{"compound": "gaseous ZrO2", "system": "name: zirconium dioxide", "method": "CCSD(T)//ωB97X-D3(BJ)", "adiabatic ionisation potential (AIP) [eV]": 9.10}
{"compound": "gaseous HBr", "system": "name: hydrogen bromide", "method": "ωB97M-V//ωB97X-D3(BJ)", "remark": "not checked against measurements", "adiabatic ionisation potential (AIP) [eV]": 11.46}
{"compound": "gaseous NI3", "system": "name: nitrogen triiodide", "method": "CCSD(T)//ωB97X-D3(BJ)", "remark": "not checked against measurements", "adiabatic ionisation potential (AIP) [eV]": 8.29, "vertical electron affinity (VEA) [eV]": 2.02, "adiabatic electron affinity (AEA) [eV]": 2.61, "vertical detachment energy of the anion [eV]": 2.53}
{"compound": "gaseous GaH3(SMe2)", "system": "name: (dimethyl sulfide)trihydridogallium", "method": "CCSD(T)//ωB97X-D3(BJ)", "remark": "not checked against measurements; DFT may falsely share the charge between the ion's pieces", "AIE (cation is a loosely bound fragment complex) [eV]": 8.77}
{"compound": "gaseous ZrCl(OtBu)", "system": "name: (tert-butoxo)chlorozirconium", "method": "ωB97M-V//ωB97X-D3(BJ)", "remark": "not checked against measurements; a ground state's spin is unsure", "adiabatic ionisation potential (AIP) [eV]": 6.21}
{"compound": "gaseous Ir(NMe2)", "system": "name: (dimethylamido)iridium", "method": "CCSD(T)//ωB97X-D3(BJ)", "remark": "not checked against measurements; a ground state's spin is unsure; spin-contaminated", "adiabatic ionisation potential (AIP) [eV]": 7.19}
{"compound": "gaseous GeI4", "system": "name: germanium tetraiodide", "method": "PBE0-D3(BJ)//ωB97X-D3(BJ)", "remark": "not checked against measurements", "adiabatic ionization energy (AIE) including structural rearrangement of the cation [eV]": 8.96, "adiabatic electron affinity (AEA) [eV]": 2.75}
{"compound": "gaseous RhCp", "system": "name: (cyclopentadienyl)rhodium", "method": "B2GP-PLYP-D3(BJ)//ωB97X-D3(BJ)", "remark": "not checked against measurements", "adiabatic ionisation potential (AIP) [eV]": 6.43, "vertical electron affinity (VEA) [eV]": 0.60, "adiabatic electron affinity (AEA) [eV]": 0.62, "vertical detachment energy of the anion [eV]": 0.67}
{"compound": "gaseous IrI3", "system": "name: iridium triiodide", "method": "PBE0-D3(BJ)//ωB97X-D3(BJ)", "remark": "not checked against measurements; a ground state's spin is unsure", "adiabatic ionisation potential (AIP) [eV]": 7.96, "adiabatic electron affinity (AEA) [eV]": 3.57}
{"compound": "gaseous MoSCl4", "system": "name: tetrachlorosulfidomolybdenum", "method": "B2GP-PLYP-D3(BJ)//ωB97X-D3(BJ)", "remark": "not checked against measurements", "adiabatic ionization energy (AIE) including structural rearrangement of the cation [eV]": 9.50, "vertical electron affinity (VEA) [eV]": 3.50, "adiabatic electron affinity (AEA) [eV]": 3.79, "vertical detachment energy of the anion [eV]": 3.81}
{"compound": "gaseous RuBr2(CO)", "system": "name: dibromo(carbonyl)ruthenium", "method": "PBE0-D3(BJ)//ωB97X-D3(BJ)", "remark": "not checked against measurements; a ground state's spin is unsure", "adiabatic ionisation potential (AIP) [eV]": 8.90}
{"compound": "gaseous NEtMe", "system": "name: ethylmethylaminyl radical", "method": "CCSD(T)//ωB97X-D3(BJ)", "remark": "not checked against measurements", "adiabatic ionization energy (AIE) including structural rearrangement of the cation [eV]": 5.22, "vertical electron affinity (VEA) [eV]": 0.43, "vertical detachment energy of the anion [eV]": 0.69}
{"compound": "gaseous In(MeCp)", "system": "name: (methylcyclopentadienyl)indium", "method": "r2SCAN-D4//ωB97X-D3(BJ)", "remark": "not checked against measurements; a structure keeps a stray imaginary mode", "adiabatic ionisation potential (AIP) [eV]": 7.46}
{"compound": "gaseous RhFCl", "system": "name: chlorofluororhodium", "method": "ωB97M-V//ωB97X-D3(BJ)", "remark": "not checked against measurements; a ground state's spin is unsure", "adiabatic ionisation potential (AIP) [eV]": 10.59}
{"compound": "gaseous Ru(Me-amd)", "system": "name: (N,N'-dimethylacetamidinato)ruthenium", "method": "ωB97M-V//ωB97X-D3(BJ)", "remark": "not checked against measurements; a ground state's spin is unsure", "adiabatic ionisation potential (AIP) [eV]": 5.75, "vertical electron affinity (VEA) [eV]": 0.31, "adiabatic electron affinity (AEA) [eV]": 0.45}
{"compound": "gaseous La(iPrCp)", "system": "name: (isopropylcyclopentadienyl)lanthanum", "method": "r2SCAN-D4//ωB97X-D3(BJ)", "remark": "not checked against measurements; a ground state's spin is unsure", "adiabatic ionization energy (AIE) including structural rearrangement of the cation [eV]": 4.61, "vertical electron affinity (VEA) [eV]": 0.58, "adiabatic electron affinity (AEA) [eV]": 0.62}
{"compound": "gaseous AgCl", "system": "name: silver monochloride", "method": "CCSD(T)//ωB97X-D3(BJ)", "remark": "not checked against measurements", "adiabatic ionisation potential (AIP) [eV]": 9.92, "vertical electron affinity (VEA) [eV]": 1.47, "adiabatic electron affinity (AEA) [eV]": 1.55, "vertical detachment energy of the anion [eV]": 1.69}
{"compound": "gaseous Rh(CO)(PH3)", "system": "name: carbonyl(phosphine)rhodium", "method": "B2GP-PLYP-D3(BJ)//ωB97X-D3(BJ)", "remark": "not checked against measurements; a ground state's spin is unsure", "adiabatic ionisation potential (AIP) [eV]": 7.08}
{"compound": "gaseous Ta(NEt2)2", "system": "name: bis(diethylamido)tantalum", "method": "B2GP-PLYP-D3(BJ)//ωB97X-D3(BJ)", "remark": "not checked against measurements; a ground state's spin is unsure", "adiabatic ionization energy (AIE) including structural rearrangement of the cation [eV]": 5.49}
{"compound": "gaseous MnCl(CO)3", "system": "name: tricarbonylchloromanganese", "method": "ωB97M-V//ωB97X-D3(BJ)", "remark": "not checked against measurements; far from the other functionals", "adiabatic ionisation potential (AIP) [eV]": 6.77}
{"compound": "gaseous ZnMe(SMe2)", "system": "name: (dimethyl sulfide)(methyl)zinc", "method": "ωB97M-V//ωB97X-D3(BJ)", "remark": "not checked against measurements", "adiabatic ionisation potential (AIP) [eV]": 4.96}
{"compound": "gaseous CFClBr", "system": "name: bromochlorofluoromethyl radical", "method": "ωB97M-V//ωB97X-D3(BJ)", "adiabatic ionisation potential (AIP) [eV]": 8.01}
{"compound": "gaseous IrS2", "system": "name: iridium disulfide", "method": "CCSD(T)//ωB97X-D3(BJ)", "remark": "not checked against measurements; a ground state's spin is unsure", "adiabatic ionization energy (AIE) including structural rearrangement of the cation [eV]": 8.96}
{"compound": "gaseous Ni(MeCp)(allyl)", "system": "name: (allyl)(methylcyclopentadienyl)nickel", "method": "B2GP-PLYP-D3(BJ)//ωB97X-D3(BJ)", "remark": "not checked against measurements", "adiabatic ionization energy (AIE) including structural rearrangement of the cation [eV]": 7.08, "adiabatic electron affinity (AEA) [eV]": 0.03}
{"compound": "gaseous Ni(CO)3", "system": "name: tricarbonylnickel", "method": "r2SCAN-D4//ωB97X-D3(BJ)", "remark": "the double hybrid and the other functionals disagree", "adiabatic ionisation potential (AIP) [eV]": 8.65}
{"compound": "gaseous AlClI", "system": "name: chloroiodoaluminium", "method": "ωB97M-V//ωB97X-D3(BJ)", "adiabatic ionisation potential (AIP) [eV]": 7.41}
{"compound": "gaseous ZrBr3", "system": "name: zirconium tribromide", "method": "CCSD(T)//ωB97X-D3(BJ)", "remark": "not checked against measurements", "adiabatic ionisation potential (AIP) [eV]": 7.70, "vertical electron affinity (VEA) [eV]": 1.44}
{"compound": "gaseous OsO", "system": "name: osmium monoxide", "method": "r2SCAN-D4//ωB97X-D3(BJ)", "remark": "not checked against measurements; a ground state's spin is unsure; lacks the spin-orbit correction", "adiabatic ionisation potential (AIP) [eV]": 8.79, "vertical electron affinity (VEA) [eV]": 1.52, "adiabatic electron affinity (AEA) [eV]": 2.05}
{"compound": "gaseous WCl2(NH2)", "system": "name: amidodichlorotungsten", "method": "ωB97M-V//ωB97X-D3(BJ)", "remark": "not checked against measurements; a ground state's spin is unsure", "adiabatic ionisation potential (AIP) [eV]": 7.70, "adiabatic electron affinity (AEA) [eV]": 1.03, "vertical detachment energy of the anion [eV]": 1.05}
{"compound": "gaseous BMe(NCO)", "system": "name: (isocyanato)(methyl)boron", "method": "ωB97M-V//ωB97X-D3(BJ)", "remark": "not checked against measurements", "adiabatic ionisation potential (AIP) [eV]": 6.08}
{"compound": "gaseous HfPhCl2", "system": "name: dichloro(phenyl)hafnium", "method": "ωB97M-V//ωB97X-D3(BJ)", "remark": "not checked against measurements", "adiabatic ionization energy (AIE) including structural rearrangement of the cation [eV]": 6.63}
{"compound": "gaseous ScH", "system": "name: scandium monohydride", "method": "r2SCAN-D4//ωB97X-D3(BJ)", "remark": "not checked against measurements; a ground state's spin is unsure", "adiabatic ionisation potential (AIP) [eV]": 6.34, "vertical electron affinity (VEA) [eV]": 0.63, "adiabatic electron affinity (AEA) [eV]": 0.71}